Relaxed structures from a DFT study of the reaction H2* → 2 H* on Si-terminated TaSi2(10-12) precovered with 9.2 Cl per nm²

They can include metastable forms and reference structures, such as a clean host or a free molecule. Learned potentials proposed many of the starting structures, and made any amorphous part.

A slab (Cl14Si60Ta27), relaxed in rev-vdW-DF2 with the first 45 atoms held:
101
Lattice="14.3049 0 0 -4.6427 10.6756 0 0 0 22.5" pbc="T T F"
Si 10.787 1.638 6
Si 6.519 2.264 6.038
Si -0.298 5.197 6
Si 9.74 5.822 6.038
Si 2.923 8.755 6
Si -1.344 9.381 6.038
Si 13.721 0.529 6.488
Si 2.636 4.087 6.488
Si 5.857 7.646 6.488
Ta 8.317 0.564 6.88
Si 4.068 1.101 6.86
Ta 11.538 4.123 6.88
Si 7.289 4.66 6.86
Ta 0.454 7.681 6.88
Si 10.509 8.218 6.86
Ta 0.257 3.004 7.31
Ta 3.478 6.563 7.31
Ta 6.698 10.121 7.31
Ta 1.67 0.107 7.74
Ta 4.891 3.665 7.74
Ta 8.112 7.224 7.74
Si 9.069 3.049 7.759
Si -2.015 6.607 7.759
Si 1.205 10.166 7.759
Si 12.182 1.921 8.132
Si 1.098 5.48 8.132
Si 4.319 9.038 8.132
Si 6.761 2.045 8.581
Si 2.493 2.671 8.62
Si 9.981 5.604 8.581
Si 5.714 6.229 8.62
Si -1.103 9.162 8.581
Si 8.935 9.788 8.62
Si 9.695 0.936 9.069
Si -1.389 4.494 9.069
Si 1.831 8.053 9.069
Si 0.042 1.508 9.442
Si 3.263 5.067 9.442
Si 6.483 8.625 9.442
Ta 4.291 0.971 9.461
Ta 7.512 4.53 9.461
Ta 10.733 8.088 9.461
Ta 10.536 3.411 9.891
Ta -0.548 6.97 9.891
Ta 2.672 10.528 9.891
Ta 11.942 0.516 10.303
Si 5.054 3.437 10.305
Ta 0.854 4.066 10.295
Si 8.265 7.022 10.312
Ta 4.089 7.611 10.321
Si -2.781 10.573 10.338
Si 8.183 2.31 10.686
Si 11.35 5.879 10.68
Si 0.312 9.435 10.688
Si 2.705 2.438 11.12
Si 4.901 10.208 11.146
Si 1.699 6.647 11.209
Si 9.149 9.596 11.236
Si 12.802 3.067 11.335
Si 5.888 5.985 11.263
Si 5.711 1.339 11.694
Si 8.891 4.933 11.695
Si -2.219 8.504 11.768
Ta 6.732 8.561 11.935
Ta 0.363 1.414 12.024
Ta 3.489 4.892 11.985
Si -0.855 5.465 12.035
Si 10.346 1.998 12.146
Si 2.461 9.047 12.177
Ta 6.545 3.754 12.396
Ta 9.744 7.364 12.388
Ta 3.39 0.221 12.455
Ta 7.987 0.869 12.822
Ta 0.062 7.988 12.796
Si 11.919 0.37 12.943
Ta 11.106 4.48 12.853
Si 4.445 7.853 12.882
Si 4.158 2.662 13.189
Si 1.158 5.279 13.159
Si 7.373 6.351 13.251
Si -3.676 9.941 13.262
Si 8.763 3.256 13.615
Si -2.25 6.772 13.638
Si 1.77 3.025 13.674
Si 1.065 10.306 13.697
Si 5.24 9.933 13.809
Si 13.438 1.598 14.248
Cl 4.049 6.164 14.185
Cl 9.422 8.634 14.626
Cl 5.568 3.242 14.808
Cl 12.611 3.558 14.799
Cl -2.093 10.251 14.842
Cl 1.021 6.869 14.861
Cl 9.716 4.581 15.066
Cl 8.409 1.674 15.257
Cl 7.07 6.406 15.336
Cl -2.176 6.955 15.739
Cl 1.941 3.126 15.788
Cl 5.54 9.536 15.842
Cl 1.158 10.251 15.796
Cl 13.615 0.864 16.173
